Computed values

La2PdCu3P4 in P-4m2 / r2SCAN / DOS-weighted average of E − EF over occupied Cu 3d states: -3.66 eV / 3p orbital population per P atom (occupied states): 3.8 / DOS-weighted average of E − EF over occupied P 3p states: -3.86 eV
Ca2IrSb2 in C2/m / r2SCAN+rVV10 / ωp: 2.94 eV / root-mean-square Fermi velocity: 4.16 ×10⁵ m/s / ρ0λ product: 26.2 ×10⁻¹⁶ Ω m² / lowest Drude plasma frequency: 1.93 eV / max. plasma freq.: 3.61 eV / ρλ along the most favorable axis: 19.6 ×10⁻¹⁶ Ω m²
TaPd2Pt5 in I4/mmm / r2SCAN / EFG Vzz (Ta): -6.26 ×10²¹ V/m² / (Vxx − Vyy)/Vzz at the Ta site: 0.00 / abs(CQ) for Ta: 480 MHz / highest Ta NQR frequency: 103 MHz / EFG Vzz (Pd): 1.49 ×10²¹ V/m² / (Vxx − Vyy)/Vzz at the Pd site: 0.00
Cr2Pd4Au3 in C2/m / r2SCAN (remark: metallic, and in good metals electrons carry most of the heat) / bulk/shear modulus ratio: 2.95 / longitudinal speed of sound: 4.16 km/s / transverse acoustic velocity: 2.01 km/s / average speed of sound: 2.26 km/s / Debye temperature (ΘD): 268 K / minimal lattice thermal conductivity (k_min): 0.73 W/m·K
Na2BeSiO4 in P21/c / r2SCAN / formation energy from the elements: -2.68 eV per atom
Y6GeAs2Se3 in C2/m / r2SCAN / Im ε_inter at ħω = 3 eV: 7.2 / Im ε_inter at ħω = 5 eV: 7.6
PdC10N2H10I2 in C2/m / r2SCAN+rVV10 / electron effective mass: 0.94 m0
Ba2Au3Ga4Al in P-4m2 / r2SCAN / volume per atom: 22.7 Å³ per atom
CoCO3 in Cmcm / r2SCAN+U / energy above hull (E_hull): 41 meV per atom / mass density: 4.04 g/cc; vs measured: CoCO3 (R-3c): density 4.13 g/cm³ (given as relative density)
Rb2Ac2USe6 in C2/m / r2SCAN+rVV10 shifted to the HSE06 gap / refractive index along c* at a wavelength of 589 nm: 2.02 / refractive index at 589 nm in a direction 29° from the a axis: 2.18 / refractive index at 589 nm for light polarized at 29° to b: 2.19
Li2Nb4O11 in C2/m / HSE06 / calculated band-gap energy: 4.12 eV
K3UBr6 in P21/c / r2SCAN+U / average Bader volume of K: 23.0 Å^3 / average Bader volume of U: 22.8 Å^3 / average Bader volume of Br: 46.3 Å^3
Cs2CdZn3F12 in R-3m / r2SCAN / ωp: 1.51 eV / root-mean-square Fermi velocity: 2.47 ×10⁵ m/s / ρ0λ product: 57.7 ×10⁻¹⁶ Ω m² / lowest Drude plasma frequency: 1.21 eV / max. plasma freq.: 1.64 eV / ρλ along the most favorable axis: 52.5 ×10⁻¹⁶ Ω m²
Rh4GaSb in Cmcm / r2SCAN / real part of the relative permittivity at 633 nm: -2.8 / absorptive part ε2 of the complex permittivity for 633 nm light: 34
TlBaBr3 in Cmcm / r2SCAN+rVV10 / 6s orbital population per Tl atom (occupied states): 2.0 / centroid of the occupied Tl 6s PDOS (E_VBM = 0): -3.14 eV / 6p orbital population per Tl atom (occupied states): 0.8 / 5p orbital population per Ba atom (occupied states): 6.0 / centroid of the occupied Ba 5p PDOS (E_VBM = 0): -11.21 eV / 4p orbital population per Br atom (occupied states): 5.6
CaAgTaS4 in Cmcm / r2SCAN+rVV10 / calculated direct gap Eg,dir with spin-orbit coupling included: 2.16 eV